Calculated properties

zincite (ZnO), Li_Zn–Li_Zn center, charge -1, spin 1/2, about C1 symmetry, nucleus: Zn with 4 O at 1.94 to 1.99 Å, 1.99 Å from the atom with the most spin by HSE06 (remark: the isotropic part lacks core polarization) => ⁶⁷Zn principal hyperfine coupling constant (smallest in magnitude) -14.9 MHz, middle ⁶⁷Zn A-tensor principal value (ordered by magnitude) -20.1 MHz, ⁶⁷Zn principal hyperfine coupling constant (largest in magnitude) -22.7 MHz